- LuOCl (R-3m): r2SCAN+D4 magnetic moment 0.00 μB per atom
- NaF (P42/mcm): r2SCAN+rVV10 magnetic moment 0.00 μB per atom